crystal & symmetry & method & remark & Pugh ratio (K/G) & longitudinal sound velocity [km s⁻¹] & v$_t$ [km s⁻¹] & mean sound velocity v$_m$ [km s⁻¹] & characteristic Debye temperature Θ [K] & minimal lattice thermal conductivity (k$_{min}$) [W/m-K] \\
\hline
zirconium indium carbide (Zr$_5$In$_2$C$_3$) & #166 & r2SCAN meta-GGA & metallic, and in good metals electrons carry most of the heat & 1.41 & 6.24 & 3.76 & 4.16 & 479 & 1.1 \\
Ga$_5$P$_3$STe$_2$ & #25 & r2SCAN meta-GGA & - & 1.64 & 4.82 & 2.79 & 3.10 & 322 & 0.70 \\
calcium iron boride (CaFeB$_4$) & #65 & r2SCAN meta-GGA & metallic, and in good metals electrons carry most of the heat & 0.99 & 10.2 & 6.66 & 7.30 & 1029 & 2.9 \\
europium germanide (Eu$_3$Ge$_5$) & #63 & r2SCAN meta-GGA & metallic, and in good metals electrons carry most of the heat & 1.36 & 3.74 & 2.28 & 2.52 & 263 & 0.57 \\
ZnRh5Mg2B2 & #127 & r2SCAN meta-GGA & metallic, and in good metals electrons carry most of the heat & 2.07 & 6.06 & 3.29 & 3.67 & 469 & 1.3 \\
copper chromium hafnium sulfide (CuCrHfS$_4$) & #8 & r2SCAN meta-GGA & - & 2.07 & 4.61 & 2.50 & 2.79 & 308 & 0.74 \\
Nb-Mn compound Nb$_8$Mn & #139 & r2SCAN meta-GGA & metallic, and in good metals electrons carry most of the heat & 4.07 & 4.88 & 2.10 & 2.37 & 272 & 0.75 \\
Sr-Ag-Sn compound Sr$_2$AgSn$_2$ & #12 & r2SCAN meta-GGA & metallic, and in good metals electrons carry most of the heat & 1.52 & 3.67 & 2.17 & 2.41 & 230 & 0.46 \\
FePd6Cu2 & Fmmm & r2SCAN meta-GGA & metallic, and in good metals electrons carry most of the heat & 2.96 & 4.87 & 2.35 & 2.64 & 327 & 0.92 \\
K2Al2O(OH)6 & Aea2 & r2SCAN meta-GGA & - & 2.08 & 5.04 & 2.73 & 3.04 & 406 & 1.2 \\
La-Pd-Sn compound La$_3$Pd$_4$Sn$_7$ & #12 & r2SCAN meta-GGA & metallic, and in good metals electrons carry most of the heat & 2.80 & 3.83 & 1.88 & 2.12 & 219 & 0.51 \\
O$_{12}$Sc$_6$Se & #148 & r2SCAN meta-GGA & - & 2.12 & 8.33 & 4.48 & 5.00 & 671 & 2.0 \\